Within DFT-r2SCAN, AgPb<sub>2</sub>Nb<sub>3</sub>O<sub>10</sub> (Imm2) is found to have a formation energy of -2.29 eV/atom.